Computed values

Compound, Case, Method, Remark, Arrhenius activation energy of the reaction from the adsorbed state (250 °C) [eV], Log10 of the rate constant of the reaction from the adsorbed state in s⁻¹ (250 °C), Log10 of the reverse rate constant in s⁻¹ (250 °C), Arrhenius activation energy of desorption of the gaseous product (250 °C) [eV], Log10 of the rate constant of desorption of the gaseous product in s⁻¹ (250 °C), Log10 of the reaction probability per collision (250 °C)
"methylated a-SiO2 slab modeling SiOCH, bearing 2.8 Si-CH3 groups and 1.4 OH groups per nm²", "reaction O-H* + AlEt3 → O-AlEt2* + C2H6 (AlEt3 = triethylaluminium) at a full inhibitor layer of (dimethylamino)trimethylsilane (bound by SiMe3(NMe2) + H* → SiC3H9* + C2H7N; 0.7 per nm²), supercell area 1.45 nm², p_gas = 10 Pa", transition-state theory on ωB97M-V//r2SCAN+rVV10, not checked against measurements; one patch of a glass that a learned potential made; the slab may have a lower form; with estimated vibrations, 1.43, -0.7, -10.0, 0.25, 12.5, -11.9